Simulation summary

4H-carborundum (No. 186), Ni substituting for Si (Ni(Si)), 4H polytype, charge +1, spin 1/2, on the hexagonal site of Si, about Cs symmetry, nucleus: Ni with 4 C at 1.92 to 1.94 Å, part of the defect and with the most spin / DD-PBE0 on HSE06 geometries (remark: transition-metal guests' couplings missed their lab check; much of the isotropic part may be the PAW potential's error; the orbital term is left out, and may be large) / isotropic ⁶¹Ni hyperfine coupling a: 30.4 MHz